MgC2 (space group P42/mnm), Au substituting for Mg, 1 in 16 by DFT-HSE06 → substitutional energy 3.72 eV
(11-20)-oriented TaHfCN surface (space group P3m1), 7.7 Å thick film by r2SCAN+D3(BJ) → WF 3.94 eV
CuGaBr4 (space group C2) by DFT-PBEsol → absorption edge at α = 10 μm⁻¹ 2.426 eV, optical reflectivity at a wavelength of 589 nm 16.55 %, refractive index n (λ = 589 nm) 2.363, absorption index k at 589 nm 0.130, refractive index n (λ = 193 nm) 2.646, absorption index k at 193 nm 0.825
γ-pentaniobium trisilicide, Na atom occupying a Nb lattice site (Na_{Nb}) (8-fold site), sublattice concentration 1/20 by DFT-r2SCAN → density of states N(E) averaged over approximately E_F ± 0.4 eV 0.643 states/eV per atom
(110)-oriented HgBaKSb surface (space group F-43m), 8.7 Å thick film by DFT-r2SCAN → EA 2.42 eV
Sr2SbNO3 (space group Cmcm) by MACE-MPA-0 (machine-learned potential) → modulus of rigidity (Hill average) 60.74 GPa, VRH Young's modulus 151.9 GPa, maximum zone-centre vibrational frequency of the computational cell 870.3 cm-1, Poisson's ratio (Voigt–Reuss–Hill average) 0.251, polycrystalline longitudinal sound velocity 5.721 km/s, transverse acoustic velocity v_T in polycrystalline form 3.300 km/s
La6Sb2AsTe3 (space group P-1), Y atom occupying a La lattice site (Y_{La}) (next to 2 As, 1 Sb and 3 Te), sublattice concentration 1/18 by DFT-r2SCAN → substitutional energy 0.52 eV
MoNbTa3S10 (space group Cm), Se atom occupying a S lattice site (Se_{S}) (site 7 of 10), sublattice concentration 1/30 by HSE06+D3(BJ) (remark: doubtful: the cells may differ in a second way, such as a distortion that only some of them made, so their differences needn't come from the stated change) → substitutional energy 0.51 eV
WTa2N3 (space group P3), Ti atom occupying a W lattice site (Ti_{W}), sublattice concentration 1/6 by DFT-r2SCAN → substitutional energy -4.75 eV
SnTi2N (space group R3m) by DFT-HSE06 (remark: doubtful: it includes the strain energy of another functional's geometry) → formation energy -1.10 eV/atom
YScIrZn, (110) film, about 10 Å thick by DFT-PBEsol → WF 3.38 eV
ZnRh3La2Si4 (space group P-4m2), neutral vacancy on the Si sublattice (V_{Si}) (site 2 of 3), vs. pure elements, 40 atoms/cell by SevenNet-0 (machine-learned potential) → formation energy E_f 1.95 eV
SnPd5Se (space group P4/mmm), Mn atom occupying a Sn lattice site (Mn_{Sn}), sublattice concentration 1/4 by BEEF-vdW (remark: doubtful: it includes the strain energy of another functional's geometry) → substitutional energy 0.50 eV
(100)-oriented Hf2Te surface (space group C2/m), 7.5 Å thick film by DFT-PBEsol → density of states N(E) averaged over approximately E_F ± 0.2 eV 0.902 states/eV per atom
Mn2GeI6 (space group P-31m) by PBEsol+SOC (remark: not the ground state) → magnetization M 1.11 μB per atom
silver aluminum telluride, slab cut parallel to the (010) plane, ~9 Å slab cut parallel to the {110} planes of the cubic parent structure by DFT-PBEsol → ionisation energy 4.82 eV
AgPdPtMg (space group Pmmm), neutral vacancy on the Ag sublattice (V_{Ag}), vs. pure elements, 32 atoms/cell by SOGGA11 (remark: doubtful: it includes the strain energy of another functional's geometry) → formation energy E_f 1.24 eV
(100)-oriented CuAg2Mg surface (space group I4/mmm), 4.0 Å thick film by HSE03 (remark: doubtful: it includes the strain energy of another functional's geometry) → surface energy per unit area 0.94 J/m2
Al3RhIr2Hf3 (space group P-62m) by DFT-PBEsol → formation energy -0.90 eV/atom
IrLi3O4 (space group P-1), neutral vacancy on the O sublattice (V_{O}) (next to 1 Ir and 5 Li), vs. pure elements, 32 atoms/cell by DFT-r2SCAN → formation energy E_f 3.62 eV
(110)-oriented Pd4Ti surface (space group I4/m), 8.7 Å thick film by DFT-HSE06 → WF 4.34 eV
VMgO3 (space group Cmcm), N atom occupying an O lattice site (N_{O}) (2-fold site), sublattice concentration 1/24 by mBEEF (remark: doubtful: it includes the strain energy of another functional's geometry) → substitutional energy 3.72 eV
Pt3SnS8, two-dimensional crystal by HSE03+SOC → EA 4.49 eV
(100)-oriented Rh2UGe2 surface (space group P4/nmm), 4.1 Å thick film by DFT-r2SCAN (remark: not the ground state) → magnetization M 0.43 μB per atom